Computed values

Zr4Zn3Al (P4/mmm), (110) surface, 6.5 Å film / SevenNet-l3i5 (machine-learned potential) / surface energy 1.25 J m⁻²
AgCuZn2 (I-4m2), (100) surface, 5.6 Å film / r2SCAN+SOC / surface energy 1.24 J m⁻²
YZnAsO(11-20) (R-3m), film 7.8 angstroms in thickness / GGA-PBEsol / surface energy 0.86 J m⁻²
Pt8Sn(100) (I4/mmm), film 8.4 angstroms in thickness / GGA-PBEsol / surface energy 2.21 J m⁻²
InBiTe(010) (Pnma), film 8.9 angstroms in thickness / LDA (remark: doubtful: it includes the strain energy of another functional's geometry) / surface energy 0.63 J m⁻²
MgSnN2 (Pna21), (100) surface, 11.8 Å film / LDA (remark: doubtful: it includes the strain energy of another functional's geometry) / surface energy 1.89 J m⁻²
Cu2SiSe3(010) (Cc), film 5.8 angstroms in thickness / PBEsol+U (remark: doubtful: it includes the strain energy of another functional's geometry) / surface energy 0.41 J m⁻²
ordered InSe0.5S0.5(100) (Pmn21), film 10.1 angstroms in thickness / optB86b-vdW (remark: doubtful: it includes the strain energy of another functional's geometry) / surface energy 0.65 J m⁻²
β-RbCrCl3(100), film 12.0 angstroms in thickness / PET-OMat-S (machine-learned potential) (remark: not the ground state) / surface energy 0.09 J m⁻²
Sc2SbSe(11-20) (P-6m2), film 7.9 angstroms in thickness / HSE (remark: doubtful: it includes the strain energy of another functional's geometry) / surface energy 0.92 J m⁻²
CdHg4SeTe4 (Imm2), (010) surface, 4.6 Å film / GGA-PBEsol / surface energy 0.16 J m⁻²
NbAu(110) (P4/mmm), film 10.0 angstroms in thickness / GGA-PBEsol / surface energy 2.02 J m⁻²
PdAu2 (R-3m), (11-20) surface, 8.5 Å film / MS-PBEl (remark: doubtful: it includes the strain energy of another functional's geometry) / surface energy 1.25 J m⁻²
LaNiGa3(100) (I-4m2), film 6.3 angstroms in thickness / r²SCAN / surface energy 1.13 J m⁻²
Sc5SiSe4(100) (I4/m), film 8.6 angstroms in thickness / GGA-PBEsol / surface energy 0.98 J m⁻²
Y5Bi4Se (I4/m), (110) surface, 6.9 Å film / LDA (remark: doubtful: it includes the strain energy of another functional's geometry) / surface energy 1.03 J m⁻²
ordered Ta0.5Nb0.5W3(010) (Imm2), film 4.5 angstroms in thickness / r2SCAN+SOC (remark: doubtful: it includes the strain energy of another functional's geometry) / surface energy 3.25 J m⁻²
LaSe2(001) (P21/c), film 8.4 angstroms in thickness / r2SCAN+rVV10+SOC (remark: doubtful: it includes the strain energy of another functional's geometry) / surface energy 0.85 J m⁻²
ordered Mg0.25Zn0.75S(010) (Cm), film 5.8 angstroms in thickness / r²SCAN / surface energy 0.56 J m⁻²
BaNiGa2(001) (Cmcm), film 14.1 angstroms in thickness / PET-OMat-S (machine-learned potential) / surface energy 0.66 J m⁻²
InGaPSb (Pmm2), (100) surface, 6.3 Å film / PET-OMAD-S (machine-learned potential) / surface energy 0.52 J m⁻²
PbFe2HfO6(010) (Pmn21), film 11.1 angstroms in thickness / HSE (remark: not the ground state) / surface energy 0.63 J m⁻²
MgCoGa2(010) (P21/c), film 10.7 angstroms in thickness / HSE (remark: doubtful: it includes the strain energy of another functional's geometry) / surface energy 1.58 J m⁻²
BiAlO3(100) (Pnma), film 5.4 angstroms in thickness / BEEF-vdW (remark: doubtful: it includes the strain energy of another functional's geometry) / surface energy 0.56 J m⁻²